According to r²SCAN-L, HfMgPd<sub>2</sub> (Fm-3m, cubic) has a near-Fermi-level density of states (DOS, window half-width ≈ 0.2 eV) of 0.586 states/eV per atom and a mean carrier speed at the Fermi energy of 6.047 10⁵ m/s.
According to DFT-r2SCAN, CuMgRhSn (F-43m, cubic) has a near-Fermi-level density of states (DOS, window half-width ≈ 0.2 eV) of 0.384 states/eV per atom, a mean carrier speed at the Fermi energy of 8.438 10⁵ m/s, a direction-averaged ω<sub>p</sub> of 6.844 eV and a (ρλ)_avg over directions of 9.087 10⁻¹⁶ Ω m².
According to WC, CaCu<sub>5</sub> (F-43m, cubic) (lattice parameters set to LaCu<sub>5</sub> values) has a near-Fermi-level density of states (DOS, window half-width ≈ 0.2 eV) of 0.487 states/eV per atom.
According to optB88-vdW, TiW<sub>3</sub> (P2/m, monoclinic) has a near-Fermi-level density of states (DOS, window half-width ≈ 0.2 eV) of 0.930 states/eV per atom and a mean carrier speed at the Fermi energy of 3.974 10⁵ m/s.
According to DFT-PBEsol, HfO<sub>4</sub>ScTi<sub>2</sub> (P2/m, monoclinic) has a near-Fermi-level density of states (DOS, window half-width ≈ 0.2 eV) of 0.492 states/eV per atom, a VRH shear modulus G of 73.80 GPa, a VRH Young's modulus of 199.6 GPa, a Voigt-Reuss-Hill Poisson ratio ν<sub>VRH</sub> of 0.352, an isotropic aggregate V<sub>P</sub> of 6.459 km s⁻¹ and a polycrystalline shear wave velocity of 3.083 km s⁻¹.
At the WC level, Ni<sub>2</sub>P<sub>2</sub>Y (P-3m1, trigonal) shows a near-Fermi-level density of states (DOS, window half-width ≈ 0.2 eV) of 0.712 states/eV per atom.
At the DFT-PBEsol level, Cd<sub>5</sub>Pt (P-62m, hexagonal) (lattice parameters set to PtAg<sub>5</sub> values) shows a near-Fermi-level density of states (DOS, window half-width ≈ 0.2 eV) of 0.256 states/eV per atom, a direction-averaged ω<sub>p</sub> of 7.667 eV, a free-carrier plasma energy in the ab plane of 7.459 eV, a Drude plasma frequency for light polarized along c of 8.067 eV, a (ρλ)_avg over directions of 10.16 10⁻¹⁶ Ω m² and a basal-plane ρλ of 10.57 10⁻¹⁶ Ω m².
According to DFT-HSE06, HfN<sub>4</sub>TaTi<sub>2</sub> (I4/mmm, tetragonal) has a near-Fermi-level density of states (DOS, window half-width ≈ 0.2 eV) of 0.345 states/eV per atom.
According to TM, full-Heusler GeRu<sub>2</sub>Ti has a near-Fermi-level density of states (DOS, window half-width ≈ 0.2 eV) of 0.029 states/eV per atom.
According to DFT-PBEsol, AsN<sub>3</sub>Nb<sub>2</sub>Ta<sub>2</sub> (Pmm2, orthorhombic) has a near-Fermi-level density of states (DOS, window half-width ≈ 0.2 eV) of 0.119 states/eV per atom, a VRH shear modulus G of 182.6 GPa, a VRH Young's modulus of 451.5 GPa, a Voigt-Reuss-Hill Poisson ratio ν<sub>VRH</sub> of 0.236, an isotropic aggregate V<sub>P</sub> of 6.837 km s⁻¹ and a polycrystalline shear wave velocity of 4.017 km s⁻¹.
According to vdW-DF3-opt2, IrPbRhTi (I-4m2, tetragonal) has a near-Fermi-level density of states (DOS, window half-width ≈ 0.2 eV) of 0.509 states/eV per atom and a mean carrier speed at the Fermi energy of 2.470 10⁵ m/s.
At the DFT-PBEsol level, Cd<sub>2</sub>Ti<sub>3</sub> (R-3m, rhombohedral) shows a near-Fermi-level density of states (DOS, window half-width ≈ 0.2 eV) of 1.150 states/eV per atom, a spin polarization near the Fermi level of -1.18 % and a largest on-site spin moment of 0.772 Bohr magnetons.